First-principles data

At the DFT-PBEsol level, trigonal InGaAlSb3 (P3m1) shows a unit cell dimension a of 4.434 Å, a unit-cell parameter c of 10.87 Å, a crystallographic density D_x of 5.178 g cm⁻³, a mean nearest-neighbour (NN) spacing of 2.684 Å and a shortest interatomic contact of 2.659 Å.
At the LDA (VWN) level, the FeB-type HfSi(001) surface (10.4 Å film) (remark: doubtful: it includes the strain energy of another functional's geometry) shows a surface energy σ of 2.73 J/m2.
According to DFT (LDA), cubic Cs2SnCl6 (Fm-3m) has a unit cell dimension a of 9.984 Å, a crystallographic density D_x of 3.986 g cm⁻³, a mean nearest-neighbour (NN) spacing of 2.675 Å and a shortest interatomic contact of 2.431 Å. Experiment gives Cs2SnCl6 (Fm-3m) a = 10.37 Å (K2PtCl6 type (J1_1)).
According to DFT-r2SCAN, a neutral La vacancy defect in a sheet of LaTe3 (32-atom cell, Te-rich) (remark: doubtful: it includes the strain energy of another functional's geometry) has a formation energy of 1.66 eV.